First-principles data

Q: What does r2SCAN on HSE06 geometries give for a Li–N defect pair (Li<sub>Zn</sub>–N<sub>O</sub>) in zincite (zinc oxide) (charge -1, spin 1/2, about C3v symmetry, nucleus: Zn with 1 N at 1.93 Å and 3 O at 1.98 to 2.02 Å, 1.93 Å from the atom with the most spin, mean of 3 alike) (remark: the isotropic part lacks core polarization)?
A: The ⁶⁷Zn Fermi contact parameter a is -28.6 MHz and the Zn-67 anisotropic HFCC A<sub>dip</sub> (A∥ = A<sub>iso</sub> + 2A_dip) is -2.77 MHz.

Task: estimate the r²SCAN result for aluminum and molybdenum co-doped tetragonal-phase ZrO<sub>2</sub> (P42/nmc), at 12.5% and 6.25% of cation sites, respectively (cell and ions relaxed to zero stress, single Zr<sub>26</sub>Al<sub>4</sub>Mo<sub>2</sub>O<sub>64</sub> SQS cell) (remark: the same calculation in r2SCAN+rVV10 missed its lab check; the monoclinic phase is strongly distorted; the tetragonal cell is distorted, and is tetragonal only on average).
Answer: total energy relative to monoclinic 1.3 meV per formula unit

Q: What does HSE06 give for an In–Sn defect pair (In<sub>Si</sub>–Sn<sub>Si</sub>) in diamond cubic silicon [Fd-3m, cubic] (net spin moment: 1 μB for charge 0, 0 μB for charge -1) (remark: the pair isn't bound at some charges)?
A: The E(0/-) - E<sub>VBM</sub> is 0.37 eV and the E<sub>CBM</sub> - E(0/-) is 0.77 eV.

Task: estimate the HSE06 result for V_Ga near the interface of an Al<sub>2</sub>O<sub>3</sub> layer on the As-terminated In<sub>0.5</sub>Ga<sub>0.5</sub>As(001) surface (d = 2.4 Å from interface 2 into In<sub>0.5</sub>Ga<sub>0.5</sub>As, bottom As-terminated (001) face of In<sub>0.5</sub>Ga<sub>0.5</sub>As facing Al<sub>2</sub>O<sub>3</sub>, 4-fold As coordination) (remark: one site in one model; one charge is only metastable; the defect moves or rebonds away from this site; not converged with the cell's size; this method missed its lab check; includes rebonding).
Answer: defect level above the In<sub>0.5</sub>Ga<sub>0.5</sub>As VBM for a change of charge from +2 to +3 with atoms frozen in the initial-state geometry -0.04 eV, Franck-Condon relaxation energy in charge state +3 after the vertical transition from +2 0.64 eV and ΔQ (+3/+2) 17.7 amu^½ Å